Simulation summary

Calculations on a neutral vacant Co site in CoNiSi4 (R-3m) (relative to the pure elements, supercell of 24 atoms) with DFT (PBE) yield a defect formation energy of 2.9 eV.